DFT results

Task: estimate the r2SCAN meta-GGA result for PbSn2S3 (space group P-3m1, #164) (using the PbSn2Se3 cell parameters).
Answer: mean distance to the nearest neighbour 3.027 Å and mean distance from the S site to its 6 nearest neighbours 3.038 Å